Simulation summary

r²SCAN+SOC run on TaMoGe2Si2 [I41md] finished: atomic volume = 14.7 Å^3/atom
PBEsol run on Sr2HfRuO6 [I4/m] finished: computed energy band gap = 0.00 eV
LAK run on B2 NiAl, point defect In(Al), 1 in 16 (remark: doubtful: the cell isn't fully relaxed) finished: density of states within about 0.4 eV of the Fermi energy = 0.442 states/eV per atom
PBEsol run on RbCd4As3 [R-3m], (11-20) surface plane, 4.5 Å film finished: computed lowest direct band-gap energy E_dir = 1.035 eV
PBE+D3(BJ) run on Mo2WS5Se [P3m1], vanadium incorporated on the tungsten sublattice, 1 in 4 (remark: doubtful) finished: computed largest energy gap near the Fermi level = 0.507 eV
PBEsol run on Sc2AlN3 [I4/mmm], neutral Al-on-Sc antisite, 30-atom cell finished: computed largest energy gap near the Fermi level = 0.387 eV, computed E_LUMO − E_HOMO = 0.387 eV
LDA run on Mo2S2SeTe [P3m1], I substituting for Te, 1 in 4 (remark: doubtful: it includes the strain energy of another functional's geometry) finished: substitutional energy = 0.67 eV
LDA run on BeZn2S3 [P3m1], (11-20) surface plane, 5.5 Å film finished: EA = 4.07 eV
PBEsol run on CdSeO3 [Pnma], point defect Sb(Se), 12.5% Sb finished: cell spin magnetic moment = 1 μ_B, highest spin magnetic moment among all atomic sites = 0.123 μ_B
PBEsol run on SeS [C2] finished: lattice constant a = 11.95 Å
PBE run on TaMo, slab cut parallel to the (010) plane, about 14 Å thick ({110} on the underlying cubic axes), with W for the outermost Ta finished: work function = 4.61 eV
PBE+D3(BJ) run on CdI2-type TiTe2 finished: density of states within about 0.2 eV of the Fermi energy = 0.474 states/eV per atom, average Fermi velocity = 4.568 10⁵ m/s
PBE run on β-tin-type InSb [I-4m2], (100) surface plane, 14.5 Å film finished: surface energy = 0.34 J/m2
SevenNet-0 (machine-learned potential) run on Nb4C3N [Fmm2], neutral point defect N(C) (site 1 of 2), 24-atom cell, from the pure elements finished: E_form = -1.51 eV
LDA run on SnSO4 [Pnma] finished: computed lowest direct band-gap energy E_dir = 3.828 eV
PBEsol run on InGa3P4 [R3m], point defect Hg(Ga) (site 3 of 3), under +3% of biaxial strain in the (0001) plane ({111} on the underlying cubic axes), 1 in 12 finished: lattice constant a = 4.036 Å, cell length c = 38.15 Å, mean dopant–neighbour distance over the 4 closest atoms = 2.524 Å, change in cell volume per atom = 0.392 %